Formula & Symmetry & Method & Calculated band gap [eV] \\
\hline
TiSnPtS$_{6}$ & R3, rhombohedral & r2SCAN+D3(BJ)+SOC & 0.80 \\